Calculated properties

With HISS, we obtain for hydrogen in an interstitial position adjacent to substitutional tungsten on the hafnium site in HZO [Pc] (net spin moment: 1 μB for charge +2, 2 μB for charge +1, metastable defect configuration for charge +2) (remark: the pair isn't bound at some charges; the host also self-traps holes; such values missed their lab check) a vertical optical emission energy, defect to valence band, charge +1 before capture of 2.50 eV and a vertical optical ionization energy, hole to the valence band, initial charge state +2 of 4.43 eV.
Calculations on an O vacancy with added 2 F near the interface of SiO2 on the polar faces of 4H-SiC (3.1 Å into the amorphous SiO$_2$ from interface 1, the Si face (0001) of 4H-SiC against SiO$_2$) with r2SCAN meta-GGA (remark: one site in one model; its depth differs with its charge; not checked against measurements) yield a total detachment energy of 2 F to free atoms at unchanged charge state 0 of 11.63 eV, a binding energy (positive if bound) relative to 2 free F atoms (Fermi level at the VBM of 4H-SiC) of 11.30 eV, a binding energy (positive if bound) relative to 2 free F atoms (Fermi level at mid-gap of 4H-SiC) of 11.63 eV and a binding energy (positive if bound) relative to 2 free F atoms (Fermi level at the CBM of 4H-SiC) of 11.63 eV.
With DD-PBE0 on HSE06 geometries, we obtain for Al on Zr's site next to C on O's site in monoclinic ZrO2 [P21/c] (charge +2, spin 1/2, on the O site with 3 Zr at a mean 2.09 Å, about C1 symmetry) a summed spin population Σρ(Al) of 0.03 electrons, a summed spin population Σρ(C) of 0.51 electrons, a summed spin population Σρ(O) of 0.27 electrons and a summed spin population Σρ(Zr) of 0.18 electrons.
Calculations on the band of the Si-F stretch of F bonded to Si (mixed with the Si-F stretch of F bonded to Ru and Si; the lower in wavenumber of 2 such; one mode per cell) at the reacting site before the step F* + SiF3* → SiF4 (earlier: SiF4 dissociates at its bond to F) on clean Ru(0001) (supercell cross-section 1.0 nm²) with r2SCAN+rVV10 (remark: not checked against measurements) yield an infrared intensity per cell for polarization perpendicular to the surface of 4.3 km/mol.
Calculations on thermally activated ALD of MoSi$_2$ on the silicon-terminated (10$\bar{1}$1) plane of its hexagonal form, dosing MoOCl$_4$ and then SiH$_4$ (doses: 10 Pa for 2 s then 100 Pa for 10 s, with 5 s purges) with a mean-field microkinetic model on optB88-vdW//rev-vdW-DF2 (worse than guessing on published processes) (remark: this model missed its lab check; some by-products' volatility is assumed; saturation is unsure, as dense layers rebuild the surface; no growth of MoSi2; that may be false, as this functional puts deposition too far uphill; the amount may depend on the film's assumed reach; not yet steady) yield a net Mo gain per ALD cycle at a substrate temperature of 100 °C of 0.00 atoms/nm² and a net Si gain per ALD cycle at a substrate temperature of 100 °C of 0.00 atoms/nm².
Calculations on a Ga atom (neighbours O at 1.85, 1.87 and 1.87 Å; nearest metal Ga at 2.66 Å; 1.19 Å from the defect) with the most spin in its sphere at an O vacancy with one H 3.0 Å away (charge 0; as H on metal; the missing O was bonded to 3 Ga; the metals nearest to the vacant site are Ga at 1.2 Å, Ga at 1.8 Å, Ga at 2.5 Å, Ga at 3.1 Å and Ga at 3.2 Å) in Ga$_2$O$_3$ in the amorphous phase with r2SCAN meta-GGA (remark: a learned potential made the glass; this form is never the stable one in HSE06) yield a spin-up minus spin-down s-electron count in the atomic PAW sphere of 0.118 electrons, an α minus β p-electron population in the atom's PAW sphere of 0.125 electrons and a local d spin magnetization in the PAW sphere of 0.009 electrons.
Calculations on the gas-phase proton-transfer ligand exchange between RuOF$_4$ and (CH$_3$)$_3$CNH$_2$ forming RuO((CH$_3$)$_3$CNH)F$_3$ + HF with r2SCAN-D4//ωB97X-D3(BJ) (remark: the same calculation in ωB97M-V missed its lab check on transition metals' reaction enthalpies) yield a ΔH$_{rxn}$ at 298 K of -98.2 kJ mol⁻¹.
With B2GP-PLYP-D3(BJ)//ωB97X-D3(BJ), we obtain for the gas-phase dissociative electron attachment e⁻ + BMe3(thf) → BMe2(thf) + CH3⁻ (thf: tetrahydrofuran) (remark: not checked against measurements) a 0 K thermochemical threshold energy of 4.20 eV.
Calculations on the reaction MoH2Cp2* → MoHCp2* + H* on Mo(110) precovered with 11.4 H per nm² (1.75 nm² cell) with rev-vdW-DF2 yield an abs(ν$_{imag}$) at the TS, rigid slab of 344 cm^-1 and a net Bader charge on the adsorbate in the activated complex of -1.21 e.
With rev-vdW-DF2, we obtain for H$_2$O* dissociation to OH* + H* on the (110) face of Al-terminated D0₂₃ (ZrAl3-type) ZrAl$_3$ a d$_{TS}$(O-H), breaking bond of 1.31 angstrom, an abs(ν$_{imag}$) at the TS, rigid slab of 1226 cm^-1, a net Bader charge on the adsorbate in the activated complex of -0.88 e and a ΔE$_{ZPE}$‡ for the forward reaction of -0.18 eV.
Calculations on diffusion of the pair of substitutional O and a vacancy on N sites along the (10-13) twin boundary in WC-type TaN with RPBE (remark: not checked against measurements) yield a migration barrier along [1$\bar{2}$10] of 2.36 eV, a migration barrier along [30$\bar{3}$$\bar{2}$] of 4.76 eV, a lowest-direction migration energy relative to bulk of -1.16 eV and a migration barrier in the easiest direction minus the bulk's, plus the segregation energy of -5.07 eV.
With transition-state theory on HSE06-D3(BJ)//r2SCAN+rVV10 with a CCSD(T) cluster correction, we obtain for the reaction Si-H* + BMe3 → Si-BMe2* + CH4 (ligand exchange on a hydrogen-ended surface) on H-terminated Si(100)-(2×1) with one H per dimer atom (slab area 1.18 nm² per cell) (remark: not checked against measurements) a base-10 logarithm of the forward reaction rate constant (s⁻¹) from the adsorbed complex at 300 °C of 0.1 and a base-10 logarithm of the forward reaction rate constant (s⁻¹) from the adsorbed complex at 400 °C of 1.6.
Calculations on a Ga atom (bonded to 4 O; 3.55 Å from the defect) at an O vacancy (charge 0; the missing O was bonded to 3 Ga; nearest metals Ga at 1.5 Å, In at 2.2 Å, Ga at 2.8 Å, Ga at 2.9 Å and Ga at 3.4 Å) in amorphous InGaO_x (In/Ga = 1/2) with HSE06 on r2SCAN geometries (remark: such values missed their lab check; a learned potential made the glass; the sign means little, as η is near 1) yield a ⁷¹Ga C_Q of -18.2 MHz.
Calculations on an N vacancy near the interface of pseudomorphic Al0.25Ga0.75N on GaN(0001) (3.5 Å into the Al0.25Ga0.75N from interface 1, the Ga face, (0001), of GaN against Al0.25Ga0.75N, total charge +2, reaction: H in the N vacancy → the vacancy + H on a nearby anion) with HSE06 + transition-state theory with a kT/h prefactor (remark: one path at one site in one model; not checked against measurements) yield a log₁₀ of the forward reaction rate (s⁻¹) including zero-point energy at 125 °C of -15.6, a log₁₀ of the forward reaction rate (s⁻¹) including zero-point energy at 400 °C of -3.7, a decadic logarithm of the ZPVE-corrected rate constant of the reverse reaction in s⁻¹ at 125 °C of 4.0 and a decadic logarithm of the ZPVE-corrected rate constant of the reverse reaction in s⁻¹ at 400 °C of 7.9.
Calculations on fluorine in an interstitial position adjacent to substitutional sulfur on the carbon site in 4H-silicon carbide (4H polytype, charge -1, on the C site with 4 Si at 1.88 to 1.90 Å, atom: Si with 3 C at 1.85 to 1.86 Å, 1 S at 2.30 Å and 3 Si at 2.53 to 2.55 Å, 2.3 Å from the defect) with r2SCAN meta-GGA yield a ground-state q$_{Bader}$(Si) of 2.09 e and a shift in the QTAIM atomic charge of Si from its value in the defect-free crystal of -0.65 e.
With HSE06 on r2SCAN geometries, we obtain for an O atom (bonded to 1 In and 2 Ga; 2.82 Å from the defect) at interstitial H (charge +1; as a hydroxyl; nearest metals Ga at 2.5 Å, Ga at 2.6 Å, Ga at 2.6 Å, Zn at 2.7 Å and In at 2.8 Å) in In-Ga-Zn oxide (amorphous, 2:3:1 metal atomic ratio) (remark: such values missed their lab check; a learned potential made the glass) a nuclear quadrupole coupling constant C_Q of ¹⁷O of 6.15 MHz.